| compound | symmetry | case | theory | remark | result |
|---|---|---|---|---|---|
| Hg4STe3 | C2/m | fixed Sn4STe3 cell | r²SCAN | - | N(E) within ~0.2 eV of EF 0.463 states/eV per atom |
| LaNi2P2 | I4/mmm | +2% biaxial strain in the (001) plane, other dimensions held | r2SCAN+SOC | - | N(E) within ~0.2 eV of EF 0.417 states/eV per atom; E_strain 11.92 meV per atom; average of the two in-plane principal stresses (tension taken as positive) 5.830 GPa |
| Nb2ZnC | P63/mmc | +1% biaxial strain in the (10-10) plane | HSE | - | N(E) within ~0.2 eV of EF 0.227 states/eV per atom; E_strain 1.761 meV per atom; average of the two in-plane principal stresses (tension taken as positive) 2.515 GPa |
| AgCd | P4/nmm | fixed AuAg cell | WC | - | N(E) within ~0.2 eV of EF 0.266 states/eV per atom; average vF 11.96 10⁵ m/s |
| GaHfGe | Imma | - | GGA-PBEsol | - | N(E) within ~0.2 eV of EF 0.572 states/eV per atom; direction-averaged Drude plasma frequency 5.109 eV; (ρλ)_avg over directions 10.27 10⁻¹⁶ Ω m² |
| Fe3As2 | P-3m1 | - | PBEsol+SOC | - | N(E) within ~0.2 eV of EF 1.088 states/eV per atom; largest atomic spin magnetic moment 0.934 μ_B; highest atom-resolved orbital moment mL in absolute value 0.031 μ_B |
| ZrTiGe | P4/nmm | - | GGA-PBEsol | doubtful: the average over energy may be far from the value at the Fermi level itself, and can even change the other way | N(E) within ~0.2 eV of EF 0.766 states/eV per atom |
| Al4CuAg | R-3m | fixed RuCuAl4 cell | GGA-PBEsol | - | N(E) within ~0.2 eV of EF 0.275 states/eV per atom; direction-averaged Drude plasma frequency 7.663 eV; basal-plane Drude plasma energy ħω_p 7.784 eV; Drude plasma energy ħω_p along the c axis 7.416 eV; (ρλ)_avg over directions 9.839 10⁻¹⁶ Ω m²; in-plane ρλ product 9.481 10⁻¹⁶ Ω m² |
| LiBa2O3 | Immm | - | HSE | - | N(E) within ~0.2 eV of EF 0.590 states/eV per atom |
| Pb3SiGe4 | Amm2 | fixed Sn3SiGe4 cell | GGA-PBEsol | - | N(E) within ~0.2 eV of EF 0.155 states/eV per atom |
| Ta5W | P4/mmm | - | HSE | - | N(E) within ~0.2 eV of EF 0.901 states/eV per atom |
| In4NPAs2 | R3m | under uniaxial strain of +2% in the [1-100] direction, other dimensions fixed | LDA | - | N(E) within ~0.2 eV of EF 0.096 states/eV per atom; E_strain 3.103 meV per atom; σ_uniaxial (tensile > 0) 2.058 GPa |